{"compound": "Hf2ZrCN2", "space_group": "P3m1", "system": "S_C, on 1 of 4 sublattice sites", "method": "DFT-PBEsol", "density of states N(E) averaged over approximately E_F ± 0.4 eV [states/eV per atom]": 0.283}
{"compound": "ZrTa2Nb3N6", "space_group": "Amm2", "system": "O substituting for N (next to 3 Nb, 2 Ta and 1 Zr), 16.7% O", "method": "DFT-PBEsol", "density of states N(E) averaged over approximately E_F ± 0.4 eV [states/eV per atom]": 0.229}
{"compound": "ordered Si0.5Ge0.375Sn0.125", "space_group": "P3m1", "system": "Bi_Sn, on 1 of 4 sublattice sites", "method": "GFN1-xTB (tight binding)", "density of states N(E) averaged over approximately E_F ± 0.4 eV [states/eV per atom]": 0.192}
{"compound": "Si3C2Ge", "space_group": "I-4m2", "method": "DFT-PBE", "density of states N(E) averaged over approximately E_F ± 0.4 eV [states/eV per atom]": 0.203}
{"compound": "V2FeCo5N2", "space_group": "Fmmm", "method": "DFT-PBEsol", "density of states N(E) averaged over approximately E_F ± 0.4 eV [states/eV per atom]": 1.152, "spin polarisation in the vicinity of the Fermi level [%]": -23.54, "highest spin magnetic moment among all atomic sites [μ_B]": 1.552, "mixing enthalpy with respect to P4/mmm VFe3N and P4/mmm VCo3N [meV/atom]": -8.284}
{"compound": "MoRuAl4", "space_group": "Cmmm", "system": "Pb_Al (next to 9 Al, 2 Mo and 3 Ru), on 1 of 24 sublattice sites", "method": "DFT-PBE", "density of states N(E) averaged over approximately E_F ± 0.4 eV [states/eV per atom]": 0.794}
{"compound": "ZrMn4Al8", "space_group": "I4/mmm", "system": "Ga_Al (14-fold site), 12.5% Ga doping", "method": "TPSS", "density of states N(E) averaged over approximately E_F ± 0.4 eV [states/eV per atom]": 0.624}
{"compound": "Lu8Te", "space_group": "P-62m", "system": "La_Lu (13-fold site), on 1 of 24 sublattice sites", "method": "DFT-PBE", "density of states N(E) averaged over approximately E_F ± 0.4 eV [states/eV per atom]": 1.081}
{"compound": "CdSn5O6", "space_group": "Pmm2", "system": "S substituting for O (site 1 of 4), 1 in 12", "method": "DFT (LDA)", "density of states N(E) averaged over approximately E_F ± 0.4 eV [states/eV per atom]": 0.119}
{"compound": "MnFe2Pt", "space_group": "Pmm2", "system": "Pb_Pt (8-fold site), 12.5% Pb doping", "method": "DFT-PBE", "density of states N(E) averaged over approximately E_F ± 0.4 eV [states/eV per atom]": 0.959, "spin polarisation in the vicinity of the Fermi level [%]": -27.26, "cell spin magnetic moment [μ_B]": 71.95, "highest spin magnetic moment among all atomic sites [μ_B]": 3.268}
{"compound": "Si3C2", "space_group": "R-3m", "method": "SCAN", "density of states N(E) averaged over approximately E_F ± 0.4 eV [states/eV per atom]": 0.120}
{"compound": "CuAl3", "space_group": "C2/m", "method": "DFT-PBE", "density of states N(E) averaged over approximately E_F ± 0.4 eV [states/eV per atom]": 0.343}